DFT results

Within r2SCAN meta-GGA, a (2 1 1)-oriented surface of orthorhombic Ti<sub>3</sub>W<sub>13</sub> (space group Amm2, orthorhombic) is found to have an E<sub>surf</sub> of 3.56 J m-2.